Simulation summary

- Hf2ZrSSe5 (P3m1), +1% biaxial strain in the (0001) plane: HSE06@PBE calculated energy gap 1.2 eV
- cubic perovskite KPbBr3: PBEsol directionally averaged hole effective mass (harmonic mean) 0.126 m₀, VRH shear modulus G 7.70 GPa, aggregate Young's modulus Y (VRH) 20.65 GPa, elastic constant C11 52.76 GPa, elastic constant C12 5.94 GPa
- rock-salt SnTe (#225): AM05 longitudinal wave speed c_L in a polycrystal 3.683 km s⁻¹, aggregate shear-wave velocity V_S 2.192 km s⁻¹, Debye temperature (elastic) 227.8 K; vs expt.: longitudinal speed of sound 3005 m/s, transverse speed of sound 1750 m/s (ultrasonic pulse echo), Debye temperature 184 K (from elastic constants, ultrasonic pulse echo)
- SnSiO4 (#109): MACE-MPA-0+D3(BJ) (machine-learned potential) compression modulus 219 GPa
- Ir2GaSb (#187): PET-OMAD-S (machine-learned potential) volume 18 Å^3/atom
- Zn2Al3 (C2/m), +1% biaxial strain in the (100) plane: PBEsol distance from aluminum to the furthest atom in its first coordination sphere 2.849 angstrom, ε_⊥ (normal to the (100) plane) -1.142 %
- ScPbPCl2 (#187): r²SCAN+rVV10 density ρ 3.371 g cm⁻³, average nearest-neighbor distance ⟨d_NN⟩ 2.751 angstrom, lattice parameter a 4.226 angstrom, cell length c 11.27 angstrom, mean bond length between the Cl site and its 3 nearest neighbours 2.958 angstrom
- MgCr2S4 (Fd-3m), at 5 GPa: PBE calculated energy gap 0.8 eV
- cubic perovskite CaZrO3: PW91 calculated energy gap 3.3 eV
- Cd2Ni2OF6 (#227): PBE+U largest atomic spin magnetic moment 1.830 Bohr magnetons
- Ga3Al2N2As3 (#160), under uniaxial strain of -2.25% in the [0001] direction: PBE volume 18 Å^3/atom
- L12 LaTl3: r2SCAN density of electronic states g(E) within roughly 0.2 eV on either side of the Fermi level 0.528 states/eV per atom, avg. Fermi velocity v_F 6.394 10⁵ m/s, VRH shear modulus G 21.99 GPa, aggregate Young's modulus Y (VRH) 57.70 GPa, elastic constant C11 74.40 GPa, elastic constant C12 39.62 GPa